Simulation summary

* MgHfSi$_{2}$O$_{7}$ (C2, No. 5): DFT-PBE hole conductivity effective mass (directional harmonic mean) 2.618 m_e
* SnGe$_{3}$S$_{4}$ (Pm, No. 6): rSCAN hole conductivity effective mass (directional harmonic mean) 0.452 m_e
* W$_{3}$MoS$_{7}$Se (P3m1, No. 156), -1.5% uniaxial strain along [1-100]: GFN1-xTB (tight binding) hole conductivity effective mass (directional harmonic mean) 0.786 m_e, energy relative to the unstrained structure 2.284 meV atom⁻¹, longitudinal stress in uniaxial tension (+) or compression (−) -2.849 GPa
* CsRbSiBrI$_{5}$ (Imm2, No. 44), +2.4% biaxial strain in the (001) plane, other dimensions held: DFT-PBE (remark: doubtful) hole conductivity effective mass (directional harmonic mean) 1.028 m_e
* Sr2SnS4 (Ama2), +1% uniaxial strain along [100]: DFT-PBEsol hole conductivity effective mass (directional harmonic mean) 1.312 m_e, energy relative to the unstrained structure 0.287 meV atom⁻¹, longitudinal stress in uniaxial tension (+) or compression (−) 0.380 GPa
* SiGe (R3m, No. 160), -0.5% biaxial strain in the (11-20) plane: DFT-r2SCAN hole conductivity effective mass (directional harmonic mean) 0.148 m_e
* cubic LaAlO3 (Pm-3m), +2.25% shear strain between [001] and [110]: DFT-r2SCAN hole conductivity effective mass (directional harmonic mean) 0.938 m_e
* Na$_{2}$PtO$_{2}$ (Immm, No. 71), +2.4% biaxial strain in the (001) plane, other dimensions held: DFT-PBEsol (remark: doubtful) hole conductivity effective mass (directional harmonic mean) 2.345 m_e
* Al$_{3}$Ta$_{3}$N$_{8}$ (Pm, No. 6): rev-vdW-DF2 (remark: doubtful) hole conductivity effective mass (directional harmonic mean) 1.416 m_e
* In$_{4}$GaP$_{5}$ (Imm2, No. 44), -1.5% uniaxial strain along [001]: DFT-PBEsol hole conductivity effective mass (directional harmonic mean) 0.140 m_e, energy relative to the unstrained structure 1.079 meV atom⁻¹, longitudinal stress in uniaxial tension (+) or compression (−) -0.911 GPa
* Pb2AlNbO6 (P4/mmm): DFT-PBEsol hole conductivity effective mass (directional harmonic mean) 0.465 m_e
* Mg$_{2}$C$_{2}$O$_{3}$Te$_{3}$ (C2, No. 5): DFT-r2SCAN (remark: doubtful) hole conductivity effective mass (directional harmonic mean) 0.347 m_e